## Hf2Al [I4/mcm], (100) surface, 16.9 Å film
MS-PBEl results
E_vac − EF: 3.20 eV

## Ti2RhC(11-20) [R-3m, no. 166], thickness t = 8.9 Å
r²SCAN+SOC results
E_vac − EF: 3.55 eV